According to RPBE, a (101)-oriented tetragonal Zr2Si surface (I4/mcm) (8.2 Å thick film) has a mean density of states in a window of roughly ±0.2 eV centred on EF of 0.840 states/eV per atom.

According to r2SCAN+D3(BJ), a (100)-oriented α-CdSO4 surface (16.3 Å thick film) has a surface energy per unit area of 0.62 J/m^2.

At the PBE+D3(BJ) level, a free-standing 2D crystal of InSbTe3 (remark: doubtful: the average over energy may be far from the value at the Fermi level itself, and can even change the other way) shows a mean density of states in a window of roughly ±0.4 eV centred on EF of 0.167 states/eV per atom.

According to PBEsol+U, trigonal Ti3Sr2BaO9 (P-3m1) has a calculated largest spacing between adjacent energy levels near the Fermi level of 2.152 eV and a calculated HOMO-LUMO energy gap ΔEHL of 2.152 eV.